At the PET-OMAD-S (machine-learned potential) level, GaAl2P2As (space group I-4m2) shows a Voigt–Reuss–Hill shear modulus of 40.43 GPa, an isotropic Young's modulus in the Voigt–Reuss–Hill (VRH) scheme of 103.0 GPa, an elastic stiffness coefficient c11 of 139.6 GPa, an elastic stiffness coefficient c12 of 31.41 GPa, an elastic stiffness coefficient c13 of 57.78 GPa and an elastic stiffness coefficient c33 of 112.2 GPa.

At the GGA-PBEsol level, LiScIrP (space group F4̄3m, #216) shows a Voigt–Reuss–Hill shear modulus of 55.84 GPa, an isotropic Young's modulus in the Voigt–Reuss–Hill (VRH) scheme of 148.6 GPa, an elastic stiffness coefficient c11 of 193.6 GPa, an elastic stiffness coefficient c12 of 121.9 GPa and an elastic stiffness coefficient c44 of 75.16 GPa.

At the SevenNet-l3i5 (machine-learned potential) level, CaYSe₂ (space group R3̄m, #166) shows a Voigt–Reuss–Hill shear modulus of 24.92 GPa, an isotropic Young's modulus in the Voigt–Reuss–Hill (VRH) scheme of 65.04 GPa, an elastic stiffness coefficient c11 of 86.83 GPa, an elastic stiffness coefficient c12 of 33.29 GPa, an elastic stiffness coefficient c13 of 45.73 GPa and an elastic stiffness coefficient c33 of 77.72 GPa.

According to PET-OMat-S+D3(BJ) (machine-learned potential), BaSe₃ (space group Cmcm, #63) has a Voigt–Reuss–Hill shear modulus of 7.52 GPa, an isotropic Young's modulus in the Voigt–Reuss–Hill (VRH) scheme of 20.20 GPa, a ν_VRH of 0.343, a polycrystalline longitudinal sound velocity of 2.588 km/s, a transverse elastic wave velocity in the polycrystal of 1.264 km/s and a Debye temperature (elastic) of 131.8 K.

According to GGA-PBEsol, In3Al2P2Sb3 (space group R3m) has a Voigt–Reuss–Hill shear modulus of 23.58 GPa, an isotropic Young's modulus in the Voigt–Reuss–Hill (VRH) scheme of 61.36 GPa, an elastic stiffness coefficient c11 of 82.06 GPa, an elastic stiffness coefficient c12 of 35.70 GPa, an elastic stiffness coefficient c13 of 30.62 GPa and an elastic stiffness coefficient c33 of 106.6 GPa.

At the PBEsol+D3(BJ) level, In₃Ga₃S₃Te₂Se (space group P31m, #157) shows a Voigt–Reuss–Hill shear modulus of 19.13 GPa, an isotropic Young's modulus in the Voigt–Reuss–Hill (VRH) scheme of 48.52 GPa, a highest Γ-point phonon frequency of the simulation cell of 283.7 cm-1, a mixing enthalpy with respect to P3m1 InGaSSe and P3m1 InGaSTe of 0.205 meV atom⁻¹ and a ν_VRH of 0.268.

At the PET-OMat-S (machine-learned potential) level, TiNiCuZn (space group F4̄3m, #216) shows a Voigt–Reuss–Hill shear modulus of 39.73 GPa, an isotropic Young's modulus in the Voigt–Reuss–Hill (VRH) scheme of 108.9 GPa, an elastic stiffness coefficient c11 of 158.3 GPa, an elastic stiffness coefficient c12 of 131.7 GPa, an elastic stiffness coefficient c44 of 79.28 GPa and a ν_VRH of 0.371.

According to GGA-PBEsol, Al₄SbBi₃ (space group P4̄3m, #215) has a Voigt–Reuss–Hill shear modulus of 23.63 GPa, an isotropic Young's modulus in the Voigt–Reuss–Hill (VRH) scheme of 60.24 GPa, an elastic stiffness coefficient c11 of 66.31 GPa, an elastic stiffness coefficient c12 of 33.63 GPa, an elastic stiffness coefficient c44 of 30.26 GPa and a ν_VRH of 0.275.

At the PET-MAD-S 1.6 (machine-learned potential) level, Cu₃AlS₄ (space group I4̄2m, #121) shows a Voigt–Reuss–Hill shear modulus of 25.41 GPa, an isotropic Young's modulus in the Voigt–Reuss–Hill (VRH) scheme of 69.37 GPa, an elastic stiffness coefficient c11 of 106.2 GPa, an elastic stiffness coefficient c12 of 76.28 GPa, an elastic stiffness coefficient c13 of 74.89 GPa and an elastic stiffness coefficient c33 of 107.4 GPa.

At the SevenNet-0 (machine-learned potential) level, La₂AsS (space group P4/mmm, #123) shows a Voigt–Reuss–Hill shear modulus of 27.80 GPa, an isotropic Young's modulus in the Voigt–Reuss–Hill (VRH) scheme of 74.10 GPa, an elastic stiffness coefficient c11 of 109.8 GPa, an elastic stiffness coefficient c12 of 72.48 GPa, an elastic stiffness coefficient c13 of 36.76 GPa and an elastic stiffness coefficient c33 of 152.1 GPa.

According to PET-MAD-S 1.6 (machine-learned potential), Cs₄Ag₂PAs (space group Amm2, #38) has a Voigt–Reuss–Hill shear modulus of 8.82 GPa, an isotropic Young's modulus in the Voigt–Reuss–Hill (VRH) scheme of 22.76 GPa, a ν_VRH of 0.290, a polycrystalline longitudinal sound velocity of 2.459 km/s, a transverse elastic wave velocity in the polycrystal of 1.338 km/s and a Debye temperature (elastic) of 134.7 K.

At the MACE-MPA-0 (machine-learned potential) level, Mg₂Sc₂N₂SO (space group I4/mmm, #139) shows a Voigt–Reuss–Hill shear modulus of 112.2 GPa, an isotropic Young's modulus in the Voigt–Reuss–Hill (VRH) scheme of 273.7 GPa, a highest Γ-point phonon frequency of the simulation cell of 518.6 cm-1, a ν_VRH of 0.220, a polycrystalline longitudinal sound velocity of 9.262 km/s and a transverse elastic wave velocity in the polycrystal of 5.549 km/s.

According to MACE-MPA-0 (machine-learned potential), CdHg₂MnS₄ (space group Cm, #8) (remark: not the ground state) has a Voigt–Reuss–Hill shear modulus of 14.29 GPa, an isotropic Young's modulus in the Voigt–Reuss–Hill (VRH) scheme of 39.04 GPa, a ν_VRH of 0.365, a polycrystalline longitudinal sound velocity of 3.448 km/s, a transverse elastic wave velocity in the polycrystal of 1.588 km/s and a Debye temperature (elastic) of 180.9 K.

According to MACE-MPA-0 (machine-learned potential), CdGa2GeAs4 (space group I-42m) has a Voigt–Reuss–Hill shear modulus of 22.22 GPa, an isotropic Young's modulus in the Voigt–Reuss–Hill (VRH) scheme of 58.74 GPa, an elastic stiffness coefficient c11 of 73.28 GPa, an elastic stiffness coefficient c12 of 48.31 GPa, an elastic stiffness coefficient c13 of 45.62 GPa and an elastic stiffness coefficient c33 of 68.67 GPa.

At the GGA-PBEsol level, ZnCdSn₃O₈ (space group Cm, #8) shows a Voigt–Reuss–Hill shear modulus of 27.27 GPa, an isotropic Young's modulus in the Voigt–Reuss–Hill (VRH) scheme of 76.20 GPa, a highest Γ-point phonon frequency of the simulation cell of 648.0 cm-1, a ν_VRH of 0.397, a polycrystalline longitudinal sound velocity of 4.963 km/s and a transverse elastic wave velocity in the polycrystal of 2.050 km/s.

According to PET-OMat-S (machine-learned potential), Y₃Ni₂Ag (space group P4/mmm, #123) has a Voigt–Reuss–Hill shear modulus of 31.06 GPa, an isotropic Young's modulus in the Voigt–Reuss–Hill (VRH) scheme of 82.05 GPa, an elastic stiffness coefficient c11 of 122.3 GPa, an elastic stiffness coefficient c12 of 56.61 GPa, an elastic stiffness coefficient c13 of 52.77 GPa and an elastic stiffness coefficient c33 of 118.0 GPa.

According to PET-OMat-S (machine-learned potential), In2GaBP3Sb (space group Amm2) has a Voigt–Reuss–Hill shear modulus of 34.01 GPa, an isotropic Young's modulus in the Voigt–Reuss–Hill (VRH) scheme of 86.99 GPa, a highest Γ-point phonon frequency of the simulation cell of 579.9 cm-1, a mixing enthalpy with respect to Amm2 In₃BP₃Sb and Amm2 Ga₃BP₃Sb of 29.23 meV atom⁻¹, a ν_VRH of 0.279 and a H_V (empirical estimate) of 5.136 GPa.

At the GGA-PBEsol level, NiMoF₆ (space group R3̄, #148) shows a Voigt–Reuss–Hill shear modulus of 27.06 GPa, an isotropic Young's modulus in the Voigt–Reuss–Hill (VRH) scheme of 63.34 GPa, an elastic stiffness coefficient c11 of 56.70 GPa, an elastic stiffness coefficient c12 of -0.26 GPa, an elastic stiffness coefficient c13 of 29.94 GPa and an elastic stiffness coefficient c33 of 90.11 GPa.

At the MACE-MPA-0 (machine-learned potential) level, GaAl3N2P2 (space group Cmm2) shows a Voigt–Reuss–Hill shear modulus of 47.21 GPa, an isotropic Young's modulus in the Voigt–Reuss–Hill (VRH) scheme of 124.1 GPa, a ν_VRH of 0.314, a H_V (empirical estimate) of 7.129 GPa, a polycrystalline longitudinal sound velocity of 7.246 km/s and a transverse elastic wave velocity in the polycrystal of 3.773 km/s.

According to Hartree-Fock, K₂CaZrS₄ (space group P2/m, #10) has a Voigt–Reuss–Hill shear modulus of 28.12 GPa, an isotropic Young's modulus in the Voigt–Reuss–Hill (VRH) scheme of 68.96 GPa, a ν_VRH of 0.226, a polycrystalline longitudinal sound velocity of 5.538 km/s and a transverse elastic wave velocity in the polycrystal of 3.295 km/s.

At the GGA-PBEsol level, Sc₂In₂GaN₅ (space group R3m, #160) shows a Voigt–Reuss–Hill shear modulus of 105.5 GPa, an isotropic Young's modulus in the Voigt–Reuss–Hill (VRH) scheme of 269.1 GPa, an elastic stiffness coefficient c11 of 373.3 GPa, an elastic stiffness coefficient c12 of 133.5 GPa and an elastic stiffness coefficient c13 of 101.3 GPa.

At the PET-OMAD-S+D3(BJ) (machine-learned potential) level, Cu₂GaAlSeS₃ (space group P1, #1) shows a Voigt–Reuss–Hill shear modulus of 30.93 GPa, an isotropic Young's modulus in the Voigt–Reuss–Hill (VRH) scheme of 83.08 GPa, a ν_VRH of 0.343, a polycrystalline longitudinal sound velocity of 5.351 km/s, a transverse elastic wave velocity in the polycrystal of 2.617 km/s and a Debye temperature (elastic) of 331.9 K.

At the PET-OMat-S (machine-learned potential) level, NbRu2Pt (space group P4/mmm) shows a Voigt–Reuss–Hill shear modulus of 146.4 GPa, an isotropic Young's modulus in the Voigt–Reuss–Hill (VRH) scheme of 369.3 GPa, an elastic stiffness coefficient c11 of 402.3 GPa, an elastic stiffness coefficient c12 of 174.0 GPa, an elastic stiffness coefficient c13 of 200.3 GPa and an elastic stiffness coefficient c33 of 365.7 GPa.

According to GGA-PBEsol, TaNb₂P₃ (space group I4₁md, #109) has a Voigt–Reuss–Hill shear modulus of 116.1 GPa, an isotropic Young's modulus in the Voigt–Reuss–Hill (VRH) scheme of 293.5 GPa, an elastic stiffness coefficient c11 of 353.8 GPa, an elastic stiffness coefficient c12 of 172.6 GPa, an elastic stiffness coefficient c13 of 139.1 GPa and an elastic stiffness coefficient c33 of 281.6 GPa.

At the MACE-MPA-0 (machine-learned potential) level, Ru₃P₂ (space group P3̄m1, #164) shows a Voigt–Reuss–Hill shear modulus of 78.22 GPa, an isotropic Young's modulus in the Voigt–Reuss–Hill (VRH) scheme of 212.6 GPa, an elastic stiffness coefficient c11 of 367.6 GPa, an elastic stiffness coefficient c12 of 234.6 GPa, an elastic stiffness coefficient c13 of 190.7 GPa and an elastic stiffness coefficient c33 of 311.3 GPa.

At the MACE-MPA-0 (machine-learned potential) level, Cd6STe5 (space group C2/m) shows a Voigt–Reuss–Hill shear modulus of 17.20 GPa, an isotropic Young's modulus in the Voigt–Reuss–Hill (VRH) scheme of 45.40 GPa, a ν_VRH of 0.320, a polycrystalline longitudinal sound velocity of 3.105 km/s, a transverse elastic wave velocity in the polycrystal of 1.599 km/s and a Debye temperature (elastic) of 176.3 K.

At the GGA-PBEsol level, Cs₂CdTe₂ (space group Ibam, #72) shows a Voigt–Reuss–Hill shear modulus of 5.60 GPa, an isotropic Young's modulus in the Voigt–Reuss–Hill (VRH) scheme of 14.99 GPa, a ν_VRH of 0.338, a polycrystalline longitudinal sound velocity of 2.191 km/s and a transverse elastic wave velocity in the polycrystal of 1.084 km/s.

At the GGA-PBEsol level, CsRbPtH₂ (space group R3m, #160) shows a Voigt–Reuss–Hill shear modulus of 4.81 GPa, an isotropic Young's modulus in the Voigt–Reuss–Hill (VRH) scheme of 12.95 GPa, an elastic stiffness coefficient c11 of 21.91 GPa, an elastic stiffness coefficient c12 of 12.92 GPa and an elastic stiffness coefficient c13 of 8.43 GPa.

At the PET-OMAD-S (machine-learned potential) level, CuGeP2 (space group I-42d) shows a Voigt–Reuss–Hill shear modulus of 19.91 GPa, an isotropic Young's modulus in the Voigt–Reuss–Hill (VRH) scheme of 55.66 GPa, an elastic stiffness coefficient c11 of 104.0 GPa, an elastic stiffness coefficient c12 of 90.01 GPa, an elastic stiffness coefficient c13 of 79.72 GPa and an elastic stiffness coefficient c33 of 110.9 GPa.

According to SevenNet-0 (machine-learned potential), K3RbMgAs2 (space group R3m) has a Voigt–Reuss–Hill shear modulus of 5.26 GPa, an isotropic Young's modulus in the Voigt–Reuss–Hill (VRH) scheme of 13.84 GPa, an elastic stiffness coefficient c11 of 21.76 GPa, an elastic stiffness coefficient c12 of 9.76 GPa, an elastic stiffness coefficient c13 of 6.44 GPa and an elastic stiffness coefficient c33 of 24.22 GPa.

According to PET-OMAD-S (machine-learned potential), Ti2Ru3IrAl2 (space group P4/mmm) has a Voigt–Reuss–Hill shear modulus of 112.8 GPa, an isotropic Young's modulus in the Voigt–Reuss–Hill (VRH) scheme of 287.3 GPa, an elastic stiffness coefficient c11 of 390.3 GPa, an elastic stiffness coefficient c12 of 124.8 GPa, an elastic stiffness coefficient c13 of 119.8 GPa and an elastic stiffness coefficient c33 of 391.4 GPa.

According to PET-OMat-S (machine-learned potential), Al₃TiRh₄ (space group P4/mmm, #123) has a Voigt–Reuss–Hill shear modulus of 72.86 GPa, an isotropic Young's modulus in the Voigt–Reuss–Hill (VRH) scheme of 193.7 GPa, an elastic stiffness coefficient c11 of 294.2 GPa, an elastic stiffness coefficient c12 of 106.8 GPa, an elastic stiffness coefficient c13 of 170.2 GPa and an elastic stiffness coefficient c33 of 216.8 GPa.